compound, functional, remark, "log10 of the rate constant in cm³ molecule⁻¹ s⁻¹ (100 °C, high-pressure limit)", "log10 of the rate constant in cm³ molecule⁻¹ s⁻¹ (200 °C, high-pressure limit)", "log10 of the rate constant in cm³ molecule⁻¹ s⁻¹ (300 °C, high-pressure limit)", "log10 of the rate constant in cm³ molecule⁻¹ s⁻¹ (400 °C, high-pressure limit)"
gas-phase abstraction from GeCl2 by SiCl3 to form GeCl and SiCl4, transition-state theory with Eckart tunneling on r2SCAN-D4//ωB97X-D3(BJ), "overstated, as the saddle lies below the reactants", -10.8, -11.7, -12.3, -12.6
"Rh(CH2CHCH2)(CO)2 + N2O → RhO(CH2CHCH2)(CO)2 + N2 (O transfer, gas phase)", transition-state theory with Eckart tunneling on ωB97M-V//ωB97X-D3(BJ), "this method missed its lab check on rates; part of the path wasn't followed, so the barrier may be higher; a far lower saddle may exist", -38.8, -33.3, -29.7, -27.1
gas-phase protolysis WH2Cp2 + CH3C(O)OH → WH(CH3C(O)O)Cp2 + H2, transition-state theory with Eckart tunneling on ωB97M-V//ωB97X-D3(BJ), this method missed its lab check on rates, -36.6, -31.9, -28.8, -26.6
gas-phase abstraction Ru(EtCp)2 + F → Ru(cyclo[C(CHCH3)CHCHCHCH])(EtCp) + HF, transition-state theory with Eckart tunneling on PBE0-D3(BJ)//ωB97X-D3(BJ), "not checked against measurements; in ωB97M-V at 300 °C it's limited by collisions, so only an upper bound; overstated, as the saddle lies below the reactants; another path may be far faster", -9.3, -9.2, -9.2, -9.2
the gas-phase protolysis VCl4 + HI → VCl3I + HCl, transition-state theory with Eckart tunneling on ωB97M-V//ωB97X-D3(BJ), this method missed its lab check on rates, -23.6, -21.3, -19.8, -18.6
the gas-phase insertion SiHCl3 + SiHCl → SiHCl2SiHCl2, transition-state theory with Eckart tunneling on CCSD(T)//ωB97X-D3(BJ), the same calculation in ωB97M-V missed its lab check on rates; may be far slower at low pressure, -17.2, -16.6, -16.2, -15.9
protonolysis reaction Ir(CH3O)F5(g) + CH3OH(g) → Ir(CH3O)2F4(g) + HF(g), transition-state theory with Eckart tunneling on PBE0-D3(BJ)//ωB97X-D3(BJ), the same calculation in ωB97M-V missed its lab check on rates; one step's saddle wasn't found in DFT; strong spin-orbit coupling is left out, -25.3, -22.8, -21.1, -19.9
bimolecular gas-phase exchange SiHCl3 + In(CH3)3 → SiCl3CH3 + InH(CH3)2, transition-state theory with Eckart tunneling on ωB97M-V//ωB97X-D3(BJ), not checked against measurements, -28.9, -26.1, -24.3, -23.0